At the PBE level, a 2D sheet of MoTe$_2$ (in-plane strain: -1.6%, biaxial) shows an electronic DOS in a window of about ±0.2 eV centered on the Fermi energy of 0.266 states/eV per atom.

At the MACE-MPA-0 (machine-learned potential) level, tetragonal CaMgNb$_2$P$_4$ in P4/mmm shows a single-crystal elastic constant C44 of 38.92 GPa, a polycrystalline Poisson's ratio ν (Hill average) of 0.255, an aggregate compressional wave velocity V$_P$ of 6.150 km/s, a transverse sound velocity v$_t$ of the polycrystalline aggregate of 3.526 km/s and a Debye temperature from elastic constants of 442.9 K.

At the vdW-DF-cx level, monoclinic NbSnPtS$_6$ in Cm shows an electronic DOS in a window of about ±0.2 eV centered on the Fermi energy of 0.412 states/eV per atom.

According to LAK, orthorhombic Sr$_2$HfPbO$_6$ in Pmm2 (remark: doubtful) has a direction-averaged hole mass m$_h$ (harmonic mean) of 0.968 mₑ.